Relaxed structures from a DFT study of these cases:
- an O vacancy with added 2 H near the interface of HfO2/SiO2 on Si(001) (model 2)
- an O vacancy near the interface of HfO2/SiO2 on Si(001) (model 2)

They can include metastable forms and reference structures, such as a clean host or a free molecule. Learned potentials proposed many of the starting structures, and made any amorphous part.

A periodic cell (H6Hf33O129Si122, charge +2), relaxed in r2SCAN:
290
Lattice="10.8885 0 0 0 10.8885 0 -0.2638 -0.329 39.0348" pbc="T T T"
O 7.975 7.969 0.19
O 2.687 2.561 0.345
O 2.763 8.056 0.252
Si 9.042 9.166 0.527
Si 7.373 1.617 0.612
Si 1.672 6.878 0.562
Si 6.855 6.866 0.647
Si 1.59 1.411 0.706
Si 8.994 3.427 0.689
Si 3.87 9.178 0.708
Si 3.765 3.704 0.772
Si 10.799 8.011 1.704
Si 5.486 2.513 1.829
Si 10.79 2.523 1.932
Si 8.047 5.224 1.88
Si 2.637 5.302 2.046
Si 2.694 10.716 2.01
Si 8.116 10.749 2.019
Si 5.391 8.022 2.055
Si 9.485 6.625 3.169
Si 1.243 9.324 3.231
Si 4.115 1.192 3.284
Si 1.228 3.929 3.317
Si 6.719 3.905 3.297
Si 9.542 1.138 3.364
Si 4.045 6.618 3.376
Si 6.723 9.422 3.371
Si 8.121 2.541 4.637
Si 2.687 2.563 4.606
Si 2.627 7.997 4.634
Si 8.139 7.99 4.598
Si 5.39 5.24 4.702
Si 10.784 5.302 4.654
Si -0.019 10.665 4.698
Si 5.372 10.74 4.736
Si 1.354 1.178 5.992
Si 6.767 1.209 6.038
Si 4.013 3.899 6.041
Si 9.456 3.913 6.016
Si 1.291 6.635 6.009
Si 6.775 6.632 5.991
Si 3.989 9.344 6.026
Si 9.475 9.325 6.027
Si -0.029 2.54 7.339
Si 5.405 2.557 7.394
Si 2.652 5.28 7.377
Si 8.106 5.277 7.376
Si -0.051 7.979 7.388
Si 5.382 7.972 7.352
Si 2.669 10.717 7.394
Si 8.112 10.71 7.374
Si 4.048 1.182 8.732
Si 9.487 1.192 8.715
Si 1.308 3.905 8.728
Si 9.473 6.619 8.738
Si 1.305 9.347 8.746
Si 6.743 9.332 8.713
Si 6.761 3.931 8.758
Si 4.023 6.628 8.753
Si 2.697 2.555 10.071
Si 8.17 2.588 10.096
Si -0.067 5.252 10.089
Si 5.38 5.262 10.125
Si 2.67 8.003 10.126
Si 8.103 7.978 10.084
Si 5.398 10.693 10.071
Si 10.804 10.69 10.08
Si 1.296 1.187 11.361
Si 6.795 1.177 11.365
Si 1.271 6.61 11.443
Si 4.052 3.871 11.494
Si 9.51 3.94 11.538
Si 6.763 6.624 11.468
Si 9.46 9.31 11.468
Si 4.045 9.385 11.481
Si 0.055 2.534 12.807
Si 5.494 2.467 12.792
Si 2.651 5.271 12.784
Si 10.786 7.929 12.848
Si 5.405 7.993 12.827
Si 2.608 10.762 12.756
Si 8.135 10.774 12.774
Si 8.093 5.293 12.904
Si 9.574 1.168 14.138
Si 3.945 1.269 14.115
Si 4.035 6.61 14.127
Si 1.29 9.349 14.088
Si 6.907 9.294 14.11
Si 1.439 3.837 14.236
Si 6.753 3.858 14.238
Si 9.376 6.674 14.361
H 6.054 10.15 15.216
Si 10.649 4.978 15.344
Si 5.002 4.907 15.375
Si 2.751 8.09 15.385
Si 8.322 2.589 15.5
Si 3.411 3.15 15.496
Si 10.718 10.518 15.479
H 9.47 3.826 15.609
Si 8.366 8.428 15.739
Si 4.554 10.626 15.749
O 3.812 9.22 15.998
O 9.594 9.454 16.043
O 1.909 7.301 16.522
H 0.484 0.277 16.647
O 0.271 5.209 16.847
H 5.331 5.259 16.784
O 8.109 2.029 16.991
O 4.833 0.447 17.145
O 3.735 2.788 17.077
O 7.511 8.388 17.129
Si 1.083 6.399 17.589
Si 4.57 1.793 18.055
O -0.05 7.321 18.242
O 7.507 -0.119 18.419
Si 7.594 1.514 18.486
O 2.125 5.625 18.542
O 6.072 2.142 18.575
Si 7.527 9.15 18.601
O 3.781 7.536 19.046
O 3.551 1.618 19.298
O 6.247 8.586 19.431
O 8.87 8.683 19.355
O 4.126 10.068 19.426
O 8.624 2.053 19.583
Si 3.039 6.251 19.728
Si 10.278 7.918 19.651
Si 4.678 8.617 19.871
O 4.2 5.281 20.24
Si 3.577 0.383 20.335
O 0.535 8.796 20.292
O 10.417 3.864 20.568
O 9.872 6.627 20.598
O 6.789 5.818 20.828
Si 9.622 2.461 20.866
O 1.969 6.597 20.912
O 2.158 -0.086 20.979
O 10.694 1.207 21.044
Si 5.395 5.175 21.338
O 4.204 8.419 21.416
O 4.526 0.71 21.573
O 5.492 3.615 21.704
O 6.935 10.474 21.702
Hf 8.237 6.699 21.832
Hf 1.893 8.538 21.773
Hf 0.233 5.268 21.883
Si 0.963 0.58 21.979
O 8.715 2.515 22.207
O 9.084 8.649 22.202
Si 5.681 0.234 22.556
O 6.809 7.998 22.694
Si 7.706 9.394 22.66
O 0.613 10.04 22.712
O 5.054 5.835 22.826
O 9.236 5.453 22.919
O 1.652 1.587 22.983
O 0.008 3.677 23.037
O 0.539 7.394 22.993
O 2.014 5.066 23.141
O 6.112 1.509 23.464
O 2.901 8.231 23.549
Hf 5.405 3.501 23.653
Hf 4.908 7.751 23.69
O 5.404 10.007 23.727
Hf 9.132 3.367 23.971
O 8.202 10.135 24.009
Hf 10.323 8.915 24.096
Hf 1.625 3.229 24.154
O 3.669 2.787 24.322
O 7.198 4.013 24.28
Hf 1.931 6.603 24.507
O 8.91 7.764 25.01
Hf 6.717 0.386 25.246
O -0.118 2.449 25.237
O 3.793 6.567 25.201
O 8.273 1.882 25.288
O 0.612 5.244 25.338
O 6.131 7.515 25.333
O 0.089 10.293 25.449
O 0.627 7.857 25.639
O 5.2 4.349 25.861
O 9.08 4.502 25.942
O 5.826 1.941 26.122
Hf 9.944 6.362 26.144
O 2.061 3.401 26.164
Hf 9.814 0.86 26.311
Hf 3.901 2.675 26.444
Hf 7.158 3.603 26.41
Hf 7.444 8.552 26.544
O 5.733 10.026 26.469
O 8.232 10.468 26.526
Hf 5.139 6.253 26.782
Hf 0.233 3.734 27.057
O 3.29 0.882 27.192
Hf 1.232 9.481 27.205
O 3.097 8.707 27.3
O 6.829 5.23 27.543
O 8.924 7.534 27.523
O 9.725 2.356 27.702
O 0.048 0.077 27.909
O -0.152 5.585 27.874
O 6.182 7.751 27.902
Hf 4.516 10.045 28.164
O 7.225 2.782 28.301
O 3.859 3.364 28.347
O 3.792 6.086 28.253
O 1.119 2.702 28.533
O 0.737 8.072 28.517
O 6.458 10.047 29.115
Hf 2.822 1.704 29.159
O 2.346 10.226 29.175
Hf 9.911 7.127 29.326
Hf 2.71 7.595 29.254
O 4.633 0.814 29.369
Hf 10.467 1.387 29.465
Hf 7.161 4.473 29.537
O 8.597 0.711 29.606
Hf 6.603 1.249 29.565
O 8.878 5.421 29.744
O 4.393 8.557 29.695
Hf 4.095 4.642 30.016
O 5.888 5.966 30.007
Hf 6.339 8.057 29.975
O 8.488 8.361 30.127
O 5.664 3.143 30.275
O 1.412 1.231 30.523
O 2.683 5.942 30.519
O 2.899 3.149 30.83
O 10.475 10.412 30.789
O -0.172 6.439 31.023
O 10.454 2.843 31.051
O 1.846 8.2 31.054
Hf 1.606 10.17 31.187
Hf 8.498 10.274 31.233
O 7.84 3.805 31.386
O 7.03 1.086 31.5
Hf 9.688 4.714 31.584
O 6.727 9.217 31.695
Hf 1.352 2.695 32.033
O 3.361 10.41 32.044
O 4.92 4.672 32.152
Hf 6.152 2.829 32.331
Hf 1.556 6.514 32.251
O 0.803 4.571 32.492
O 5.436 7.358 32.526
O 1.091 0.698 32.915
O 4.745 1.555 32.947
Si 4.755 5.972 33.135
Si 6.168 8.696 33.134
O 8.854 10.313 33.206
Si 4.178 0.098 33.302
O 9.008 5.389 33.296
O 3.2 6.266 33.352
O 0.588 7.607 33.588
O 5.233 9.838 33.784
O 6.615 3.325 34.177
O 7.396 8.402 34.159
Si 1.645 0.888 34.423
O 1.577 2.589 34.378
O 5.624 5.761 34.474
O 3.127 0.308 34.564
Si 8.548 9.51 34.575
Si 9.253 5.149 34.861
O 10.191 3.808 35.015
Si 0.046 7.644 35.09
Si 6.424 4.548 35.187
O 9.907 8.893 35.228
Si 0.807 3.555 35.518
O 10.066 6.354 35.537
O 0.725 0.379 35.639
O 1.653 4.887 35.742
O 7.888 5 35.706
O 7.902 10.388 35.803
O 1.347 7.546 36.102
O 5.505 4.248 36.489
Si 1.947 6.162 36.712
O 0.745 2.656 36.867
O 3.563 6.182 36.917
Si 0.226 1.123 36.993
O 9.514 1.087 37.118
Si 8.35 -0.032 37.271
Si 4.699 5.182 37.516
O 7.117 0.65 38.11
O 1.175 5.866 38.135
O 8.998 9.635 38.157
O 0.856 0.44 38.316
H 9.114 3.499 38.346
O 5.768 6.056 38.371
O 3.951 4.119 38.461
H 4.239 9.442 38.538

A periodic cell (H6Hf33O129Si122), relaxed in r2SCAN:
290
Lattice="10.8885 0 0 0 10.8885 0 -0.2638 -0.329 39.0348" pbc="T T T"
O 8.004 7.947 0.172
O 2.796 8.028 0.239
O 2.722 2.539 0.328
Si 9.07 9.143 0.531
Si 7.399 1.596 0.629
Si 6.886 6.845 0.648
Si 1.698 6.86 0.579
Si 1.625 1.392 0.713
Si 9.025 3.402 0.703
Si 3.9 9.151 0.717
Si 3.793 3.683 0.78
Si 10.828 7.993 1.716
Si 5.514 2.495 1.84
Si 10.826 2.498 1.94
Si 8.079 5.204 1.884
Si 2.727 10.693 2.013
Si 8.15 10.724 2.022
Si 2.668 5.278 2.052
Si 5.424 7.995 2.059
Si 9.519 6.599 3.179
Si 1.281 9.301 3.244
Si 4.151 1.165 3.294
Si 1.265 3.903 3.327
Si 6.756 3.881 3.308
Si 9.581 1.108 3.371
Si 4.083 6.589 3.382
Si 6.762 9.39 3.376
Si 2.725 2.537 4.617
Si 8.162 2.513 4.645
Si 2.67 7.97 4.644
Si 8.177 7.964 4.611
Si 5.428 5.215 4.712
Si 10.823 5.275 4.662
Si 0.019 10.64 4.71
Si 5.416 10.71 4.74
Si 1.396 1.152 6.006
Si 6.815 1.171 6.045
Si 9.498 3.883 6.025
Si 1.335 6.606 6.018
Si 6.816 6.605 6.004
Si 4.037 9.316 6.035
Si 9.516 9.296 6.04
Si 4.056 3.869 6.051
Si 0.013 2.514 7.355
Si 5.447 2.516 7.393
Si 8.149 5.245 7.384
Si 2.698 5.253 7.389
Si 5.431 7.948 7.37
Si -0.003 7.951 7.396
Si 2.716 10.688 7.401
Si 8.164 10.68 7.396
Si 4.093 1.149 8.744
Si 9.548 1.157 8.742
Si 1.355 3.876 8.744
Si 9.519 6.592 8.741
Si 6.794 9.306 8.74
Si 6.806 3.88 8.751
Si 4.069 6.601 8.765
Si 1.356 9.321 8.752
Si 2.741 2.519 10.089
Si 8.208 2.544 10.106
Si -0.022 5.23 10.095
Si 5.431 5.21 10.106
Si 8.171 7.949 10.101
Si 2.722 7.991 10.137
Si -0.009 10.658 10.111
Si 5.438 10.668 10.095
Si 1.389 1.136 11.418
Si 6.853 1.131 11.396
Si 1.315 6.598 11.444
Si 6.808 6.566 11.432
Si 4.104 3.838 11.496
Si 9.563 3.898 11.532
Si 4.104 9.342 11.514
Si 9.521 9.303 11.495
Si 5.519 2.423 12.806
Si 0.097 2.495 12.816
Si 2.696 5.254 12.764
Si 5.533 7.965 12.789
Si 8.112 10.652 12.811
Si 8.149 5.263 12.875
Si -0.033 7.923 12.877
Si 2.74 10.764 12.854
Si 9.568 1.128 14.101
Si 4.092 6.62 14.055
Si 1.364 9.352 14.143
Si 1.468 3.84 14.223
Si 6.786 3.851 14.207
Si 6.62 9.478 14.197
Si 4.13 1.215 14.274
Si 9.352 6.701 14.339
Si 5.034 4.919 15.325
Si 10.644 4.994 15.297
Si 2.898 8.114 15.397
Si 8.322 2.553 15.473
Si 3.44 3.171 15.499
Si 10.69 10.491 15.467
H 9.497 3.798 15.597
Si 8.223 8.498 15.617
Si 4.836 10.559 15.933
O 4.018 9.113 16.038
O 9.517 9.449 15.972
O 2.025 7.29 16.518
H 6.151 10.603 16.6
H 0.398 0.228 16.678
H 5.397 5.308 16.718
O 0.289 5.245 16.805
O 8.074 2.007 16.982
O 3.656 2.99 17.148
O 7.528 8.335 17.118
O 4.011 0.464 17.171
Si 1.116 6.428 17.52
Si 4.314 1.784 18.021
O -0.009 7.374 18.188
Si 7.489 1.458 18.426
O 5.914 1.927 18.433
O 7.573 10.715 18.487
O 2.083 5.662 18.57
Si 7.512 9.093 18.557
O 3.681 7.656 19.117
O 3.456 1.742 19.421
O 6.225 8.557 19.425
O 8.808 8.571 19.395
O 8.459 2.072 19.583
Si 10.281 7.909 19.585
O 4.216 10.171 19.557
Si 2.995 6.309 19.726
Si 4.68 8.672 19.909
O 4.177 5.354 20.225
O 0.487 8.81 20.294
Si 3.544 0.472 20.389
O 10.343 3.833 20.567
O 9.911 6.611 20.555
Si 9.513 2.434 20.815
O 6.765 5.838 20.8
O 1.941 6.619 20.945
O 2.117 -0.086 20.98
O 10.601 1.184 20.998
Si 5.37 5.202 21.302
O 4.229 8.429 21.469
O 4.417 0.787 21.695
O 5.467 3.638 21.667
Hf 8.228 6.76 21.725
Hf 1.857 8.569 21.744
O 6.866 10.518 21.725
Hf 0.183 5.264 21.818
Si 0.892 0.592 21.93
O 8.672 2.496 22.209
O 9.051 8.701 22.204
Si 5.622 0.281 22.59
O 6.78 8.02 22.663
Si 7.656 9.425 22.653
O 0.562 10.067 22.704
O 9.167 5.494 22.839
O 5.033 5.83 22.815
O 1.565 1.63 22.922
O 0.497 7.422 22.993
O -0.055 3.735 23.056
O 1.982 5.066 23.126
O 6.077 1.551 23.501
O 2.858 8.253 23.541
Hf 5.355 3.563 23.613
Hf 4.868 7.777 23.638
O 5.369 10.042 23.76
Hf 9.073 3.377 23.941
O 8.142 10.142 24.024
Hf 1.577 3.24 24.124
Hf 10.29 8.925 24.061
O 3.637 2.804 24.3
O 7.149 4.031 24.277
Hf 1.897 6.613 24.471
O 8.884 7.775 25.005
O -0.16 2.457 25.219
O 3.759 6.576 25.174
Hf 6.677 0.405 25.252
O 8.234 1.902 25.292
O 0.591 5.26 25.342
O 6.096 7.534 25.305
O 0.057 10.302 25.431
O 0.603 7.87 25.64
O 5.16 4.36 25.848
O 9.048 4.517 25.932
O 2.02 3.39 26.143
Hf 9.919 6.375 26.13
O 5.798 1.941 26.186
Hf 9.785 0.869 26.292
Hf 3.871 2.693 26.416
Hf 7.121 3.612 26.395
Hf 7.427 8.562 26.503
O 5.705 10.031 26.473
O 8.204 10.484 26.53
Hf 5.111 6.276 26.745
Hf 0.202 3.744 27.034
O 3.261 0.899 27.184
Hf 1.196 9.475 27.16
O 3.07 8.732 27.284
O 6.79 5.239 27.529
O 8.901 7.547 27.511
O 9.71 2.357 27.691
O 0.035 0.081 27.889
O -0.182 5.594 27.866
O 6.176 7.76 27.877
O 3.774 6.115 28.233
Hf 4.488 10.072 28.153
O 7.235 2.807 28.3
O 3.828 3.39 28.324
O 1.095 2.722 28.524
O 0.719 8.085 28.504
Hf 2.804 1.729 29.14
O 6.436 10.069 29.107
Hf 2.693 7.622 29.237
O 2.343 10.237 29.181
Hf 9.897 7.141 29.306
O 4.619 0.845 29.354
Hf 10.458 1.393 29.447
Hf 6.593 1.269 29.545
Hf 7.143 4.496 29.519
O 8.586 0.721 29.596
O 8.855 5.443 29.737
O 4.383 8.572 29.676
Hf 6.333 8.081 29.938
Hf 4.079 4.666 29.989
O 5.869 5.991 29.994
O 8.483 8.385 30.107
O 5.646 3.166 30.252
O 1.403 1.248 30.511
O 2.668 5.963 30.498
O 2.883 3.174 30.814
O 10.467 10.427 30.781
O 10.439 2.85 31.042
O -0.186 6.45 31.006
O 1.83 8.214 31.045
Hf 1.603 10.185 31.174
Hf 8.488 10.288 31.224
O 7.824 3.819 31.369
O 7.015 1.103 31.482
Hf 9.675 4.724 31.567
O 6.724 9.219 31.68
Hf 1.342 2.708 32.021
O 3.359 10.407 32.036
O 4.911 4.69 32.136
Hf 1.544 6.524 32.236
Hf 6.137 2.851 32.309
O 0.791 4.582 32.472
O 5.415 7.378 32.535
O 1.095 0.711 32.904
O 4.726 1.574 32.915
Si 4.744 5.983 33.128
Si 6.167 8.709 33.124
O 8.844 10.322 33.199
Si 4.177 0.113 33.285
O 9.007 5.39 33.284
O 3.187 6.267 33.336
O 0.589 7.606 33.584
O 5.246 9.868 33.768
O 7.396 8.41 34.146
O 6.602 3.332 34.156
Si 1.648 0.902 34.414
O 1.575 2.602 34.365
O 3.133 0.326 34.549
O 5.617 5.763 34.461
Si 8.549 9.517 34.573
Si 9.252 5.15 34.851
O 10.192 3.813 35.004
Si 0.051 7.642 35.089
Si 6.414 4.549 35.178
O 9.915 8.896 35.208
Si 0.807 3.56 35.518
O 10.057 6.359 35.525
O 0.738 0.384 35.629
O 1.65 4.893 35.737
O 7.883 4.999 35.685
O 7.91 10.382 35.806
O 1.351 7.538 36.097
O 5.5 4.242 36.473
Si 1.956 6.158 36.726
O 0.748 2.654 36.856
O 3.574 6.168 36.911
Si 0.242 1.115 36.998
O 9.532 1.067 37.105
Si 8.367 -0.051 37.284
Si 4.711 5.172 37.527
O 7.138 0.636 38.114
O 1.184 5.859 38.138
O 9.022 9.611 38.147
O 0.886 0.433 38.307
H 9.137 3.463 38.353
O 5.796 6.039 38.36
O 3.967 4.101 38.457
H 4.267 9.41 38.541

A periodic cell (H6Hf33O129Si122, charge +2), relaxed in r2SCAN:
290
Lattice="10.8885 0 0 0 10.8885 0 -0.2638 -0.329 39.0348" pbc="T T T"
O 7.944 7.988 0.201
O 2.73 8.072 0.255
O 2.655 2.578 0.356
Si 9.015 9.18 0.549
Si 7.346 1.63 0.624
Si 1.643 6.891 0.576
Si 1.563 1.425 0.727
Si 8.962 3.443 0.709
Si 6.83 6.882 0.671
Si 3.835 9.193 0.725
Si 3.74 3.715 0.784
Si 10.768 8.021 1.725
Si 5.455 2.523 1.848
Si 10.758 2.535 1.949
Si 8.018 5.239 1.904
Si 2.661 10.729 2.031
Si 8.082 10.763 2.036
Si 2.609 5.315 2.057
Si 5.356 8.036 2.071
Si 9.452 6.64 3.194
Si 4.08 1.206 3.305
Si 1.194 3.945 3.333
Si 6.684 3.919 3.317
Si 1.206 9.339 3.252
Si 9.506 1.155 3.382
Si 4.009 6.634 3.393
Si 6.685 9.437 3.39
Si 2.648 2.576 4.625
Si 8.099 8.005 4.621
Si 8.086 2.557 4.659
Si 5.351 5.255 4.72
Si 10.749 5.313 4.677
Si 2.59 8.012 4.655
Si 10.828 10.68 4.717
Si 5.332 10.754 4.76
Si 1.311 1.194 6.014
Si 9.414 3.93 6.044
Si 6.732 6.647 6.014
Si 1.253 6.652 6.031
Si 9.433 9.343 6.048
Si 6.73 1.223 6.058
Si 3.974 3.913 6.058
Si 3.943 9.362 6.052
Si 5.366 2.573 7.411
Si 10.815 2.552 7.367
Si 2.614 5.295 7.397
Si 8.058 5.294 7.406
Si 5.338 7.988 7.377
Si 10.795 7.995 7.407
Si 2.615 10.731 7.423
Si 8.069 10.724 7.399
Si 4.006 1.2 8.743
Si 9.441 1.204 8.745
Si 1.264 3.926 8.748
Si 6.695 9.35 8.742
Si 6.708 3.947 8.79
Si 3.977 6.646 8.777
Si 9.424 6.649 8.759
Si 1.243 9.364 8.781
Si 2.663 2.577 10.082
Si 8.118 2.597 10.121
Si 10.77 5.278 10.102
Si 2.617 8.017 10.148
Si 8.063 8.005 10.121
Si 5.343 10.712 10.093
Si 10.731 10.694 10.13
Si 5.329 5.284 10.162
Si 1.27 1.194 11.353
Si 6.743 1.187 11.393
Si 3.993 3.895 11.53
Si 9.472 3.953 11.543
Si 1.209 6.634 11.468
Si 6.717 6.65 11.496
Si 4.005 9.379 11.499
Si 9.366 9.347 11.556
Si 5.434 2.475 12.81
Si 0.044 2.553 12.784
Si 2.564 5.284 12.82
Si 2.575 10.777 12.757
Si 8.062 5.307 12.93
Si 10.718 7.936 12.896
Si 5.402 8.041 12.86
Si 7.982 10.768 12.877
Si 3.933 1.228 14.127
Si 9.481 1.261 14.082
Si 3.98 6.651 14.088
Si 1.228 9.391 14.097
Si 1.325 3.874 14.297
Si 6.69 3.884 14.258
Si 6.594 9.481 14.34
Si 9.316 6.686 14.427
Si 8.557 2.967 15.406
Si 3.377 3.128 15.43
Si 10.297 4.744 15.372
Si 4.915 4.944 15.358
Si 2.717 8.129 15.359
Si 10.602 10.575 15.422
Si 4.777 10.478 15.601
Si 8.225 8.486 15.705
O 3.748 9.242 16.016
O 9.463 9.527 15.992
O 1.831 7.192 16.418
H 0.292 0.334 16.648
H 5.21 5.276 16.781
H 9.264 1.392 16.949
O 5.044 0.38 17.014
O 8.47 1.956 17.03
O 3.805 2.72 16.986
O 0.111 5.084 17.022
O 7.528 8.345 17.188
Si 1.084 6.421 17.587
H 10.749 4.516 17.774
Si 4.689 1.71 17.884
O -0.06 7.316 18.237
O 6.202 2.171 18.386
O 7.591 -0.137 18.463
Si 7.658 1.479 18.538
O 2.089 5.587 18.524
Si 7.537 9.115 18.624
O 3.801 7.449 18.985
O 3.728 1.582 19.192
O 4.047 10.004 19.282
O 6.231 8.597 19.444
O 8.863 8.647 19.421
O 8.668 2.054 19.621
Si 3.057 6.19 19.706
Si 10.292 7.909 19.671
Si 4.64 8.592 19.785
Si 3.625 0.351 20.22
O 4.212 5.221 20.227
O 0.573 8.777 20.277
O 10.465 3.875 20.52
O 9.911 6.594 20.593
O 2.198 -0.028 20.91
Si 9.678 2.483 20.898
O 6.811 5.736 20.862
O 1.992 6.561 20.886
O 10.733 1.223 21.071
O 4.142 8.455 21.329
O 4.622 0.606 21.447
Si 5.376 5.166 21.374
O 7.021 10.396 21.649
O 5.446 3.617 21.794
Hf 8.263 6.651 21.824
Hf 1.954 8.524 21.751
Hf 0.293 5.284 21.899
Si 1.034 0.585 21.965
O 8.739 2.556 22.209
O 9.16 8.598 22.212
Si 5.742 0.137 22.466
Si 7.783 9.347 22.644
O 6.871 7.964 22.694
O 0.695 10.032 22.686
O 5.01 5.962 22.762
O 9.295 5.45 22.933
O 1.711 1.578 22.99
O 0.056 3.649 22.993
O 0.592 7.37 22.982
O 2.052 5.061 23.143
O 6.198 1.414 23.361
O 2.94 8.221 23.537
Hf 5.488 3.309 23.71
Hf 4.953 7.755 23.71
O 5.438 9.956 23.668
Hf 9.186 3.397 23.976
O 8.251 10.131 23.977
Hf 10.39 8.907 24.088
Hf 1.662 3.228 24.151
O 3.681 2.779 24.331
O 7.24 4.037 24.266
Hf 1.983 6.602 24.508
O 8.967 7.785 25.017
Hf 6.779 0.366 25.201
O -0.077 2.463 25.236
O 3.832 6.588 25.228
O 8.318 1.883 25.265
O 0.637 5.242 25.319
O 6.186 7.513 25.348
O 0.133 10.298 25.441
O 0.678 7.855 25.631
O 5.837 1.996 25.896
O 5.234 4.357 25.889
O 9.115 4.513 25.939
Hf 9.989 6.373 26.144
O 2.101 3.422 26.168
Hf 9.854 0.867 26.303
Hf 7.199 3.624 26.395
Hf 3.931 2.694 26.457
O 5.771 10.061 26.452
O 8.274 10.471 26.501
Hf 7.482 8.555 26.559
Hf 5.176 6.258 26.797
Hf 0.267 3.74 27.06
O 3.361 0.894 27.2
Hf 1.265 9.486 27.218
O 3.131 8.715 27.302
O 6.889 5.244 27.539
O 8.956 7.534 27.526
O 9.744 2.368 27.698
O 0.067 0.082 27.905
O -0.111 5.587 27.87
O 6.205 7.769 27.911
Hf 4.549 10.049 28.16
O 7.183 2.755 28.253
O 3.826 6.091 28.264
O 3.888 3.369 28.363
O 1.15 2.69 28.523
O 0.761 8.072 28.515
O 6.489 10.052 29.107
Hf 2.856 1.71 29.176
O 2.361 10.232 29.165
Hf 9.932 7.129 29.335
Hf 2.737 7.6 29.261
O 4.654 0.799 29.396
Hf 10.493 1.39 29.468
Hf 7.186 4.463 29.525
O 8.619 0.73 29.611
Hf 6.622 1.244 29.579
O 8.905 5.414 29.734
O 4.419 8.565 29.701
Hf 4.12 4.648 30.032
O 5.928 5.959 30.001
Hf 6.362 8.058 29.992
O 8.508 8.36 30.133
O 5.691 3.142 30.278
O 1.438 1.235 30.529
O 2.704 5.948 30.522
O 2.922 3.152 30.838
O 10.495 10.422 30.786
O -0.154 6.444 31.026
O 10.48 2.844 31.051
O 1.865 8.207 31.053
Hf 1.622 10.176 31.197
Hf 8.52 10.289 31.251
O 7.867 3.795 31.369
O 7.06 1.088 31.514
Hf 9.709 4.715 31.585
O 6.746 9.237 31.693
Hf 1.372 2.699 32.045
O 3.378 10.418 32.043
O 4.943 4.682 32.147
Hf 6.177 2.835 32.339
Hf 1.573 6.524 32.26
O 0.824 4.578 32.49
O 5.47 7.366 32.501
O 1.107 0.7 32.921
O 4.768 1.559 32.94
Si 4.782 5.987 33.127
Si 6.188 8.706 33.132
O 8.868 10.326 33.217
Si 4.194 0.106 33.304
O 9.011 5.388 33.286
O 3.229 6.287 33.339
O 0.606 7.623 33.587
O 5.244 9.84 33.78
O 6.617 3.344 34.181
O 7.415 8.41 34.153
Si 1.656 0.895 34.434
O 1.584 2.596 34.378
O 5.647 5.784 34.466
O 3.143 0.322 34.562
Si 8.558 9.522 34.59
Si 9.259 5.155 34.854
O 10.198 3.815 35
Si 0.058 7.655 35.091
Si 6.428 4.566 35.198
O 9.922 8.906 35.228
Si 0.809 3.563 35.523
O 10.071 6.365 35.518
O 0.74 0.386 35.648
O 1.65 4.898 35.747
O 7.898 5.009 35.704
O 7.9 10.388 35.813
O 1.353 7.552 36.103
O 5.5 4.271 36.487
Si 1.941 6.169 36.731
O 0.739 2.663 36.865
O 3.556 6.186 36.93
Si 0.221 1.128 37.002
O 9.509 1.09 37.104
Si 8.34 -0.022 37.287
Si 4.69 5.186 37.536
O 7.108 0.671 38.113
O 1.154 5.878 38.142
O 8.982 9.648 38.174
O 0.841 0.451 38.328
H 9.079 3.51 38.363
O 5.757 6.056 38.388
O 3.94 4.109 38.461
H 4.202 9.462 38.556
